DFT results

The (11-20) surface of BaIrSbO6 (P312) (8.0 Å film) was studied in r²SCAN+D3(BJ), where its E_vac − E_CBM equals 5.38 eV.

Within DFT-LDA, a sheet of Ca2MnI6 is found to have an E_vac − E_CBM of 4.24 eV.

An ultrathin sheet of ordered Zr0.75Ti0.25Se2 (R-3m) (1L) was studied in r²SCAN, where its E_vac − E_CBM equals 5.37 eV.

NaGaO2(110) (I-42d) (film 7.3 angstroms in thickness) was studied in GGA-PBEsol, where its E_vac − E_CBM equals 3.32 eV.

Within HISS, the (11-20) surface of Li2BaSrSb2 (P-3m1) (4.8 Å film) is found to have an E_vac − E_CBM of 2.12 eV.

Within r²SCAN+rVV10, Ba2Nb2O7(110) (C2/m) (film 6.2 angstroms in thickness) is found to have an E_vac − E_CBM of 1.69 eV.

The (001) surface of LiO (Pnma) (9.2 Å film) was studied in HISS, where its E_vac − E_CBM equals 0.91 eV.

A (010) film of Li2TlCl3 (about 8 Å thick (on the ordered crystal's own axes), with In for the outermost Tl) was studied in HISS+SOC, where its E_vac − E_CBM equals 2.77 eV.